Crystal	Case	Theory	Remark	Bader charge on the reacting Hf atom in the transition state [e]	Bader charge on the reacting O atom in the transition state [e]
amorphous HfO2 with 6.7 OH per nm²	reaction Si2H6 → SiH3* + SiH3*, 1.19 nm² cell	r2SCAN+rVV10	one patch of a glass that a learned potential made; other bonds change too	2.66	-1.54